Q: What does WC give for Co$_{2}$CrGaO$_{6}$ (space group R3) (under biaxial strain of +1.6% in the (0001) plane)?
A: The net magnetic moment μ is 0.30 μB per atom.

Task: estimate the DFT-PBEsol result for Ba$_{3}$IrO$_{6}$ (space group C2/m) (under biaxial strain of +2.4% in the (010) plane) (remark: doubtful: two programs disagree under PBEsol).
Answer: net magnetic moment μ 0.30 μB per atom

Q: What does TM give for RuPt$_{2}$AgCu$_{4}$ (space group R$\bar{3}$m) (under biaxial strain of +1.5% in the (11$\bar{2}$0) plane)?
A: The net magnetic moment μ is 0.27 μB per atom.

Task: estimate the optB86b-vdW+U result for C16H24Cl4CuN2 (space group C2).
Answer: net magnetic moment μ 0.02 μB per atom

Q: What does TM give for Co$_{5}$Ni$_{7}$ (space group C2/m)?
A: The net magnetic moment μ is 1.09 μB per atom.

Task: estimate the DFT-HSE06 result for CuP$_{2}$MoSe$_{6}$ (space group C2/m).
Answer: net magnetic moment μ 0.07 μB per atom

Q: What does GAM give for Co4FePtNi12 (space group P-1)?
A: The net magnetic moment μ is 1.04 μB per atom.

Q: What does DFT (LDA) give for Co$_{2}$Pt$_{2}$Ni$_{3}$ (space group C2/m) (+2.4% uniaxial deformation along [010])?
A: The net magnetic moment μ is 0.87 μB per atom.

Q: What does optB86b-vdW give for V$_{3}$S$_{4}$Se$_{2}$ (space group P3m1)?
A: The net magnetic moment μ is 0.29 μB per atom.

Task: estimate the DFT-PBEsol result for Co$_{3}$Pt (space group I4/mmm).
Answer: net magnetic moment μ 1.40 μB per atom

Task: estimate the DFT-PBEsol result for Mn$_{2}$Ag$_{5}$Ga (space group Pbam) (remark: not the ground state).
Answer: net magnetic moment μ 0.99 μB per atom

Q: What does DFT-PBEsol give for Co$_{5}$PdNi$_{2}$ (space group R3m)?
A: The net magnetic moment μ is 1.23 μB per atom.

Q: What does rev-vdW-DF2 give for 1T-VTe$_{2}$ (space group P$\bar{3}$m1) (ferromagnetic (0001) planes stacked antiferromagnetically)?
A: The net magnetic moment μ is 0.00 μB per atom.

Q: What does HISS give for Fe4 Si4 U1 (space group I4/m) (+2.4% (001) biaxial strain) (remark: not the ground state)?
A: The net magnetic moment μ is 0.65 μB per atom.

Task: estimate the DFT-r2SCAN result for FeMnPt3Ni (space group P4mm) (at 6 GPa) (remark: not the ground state).
Answer: net magnetic moment μ 1.45 μB per atom

Q: What does DFT (LDA) give for Ag$_{2}$MnSnS$_{4}$ (space group I$\bar{4}$)?
A: The net magnetic moment μ is 0.00 μB per atom.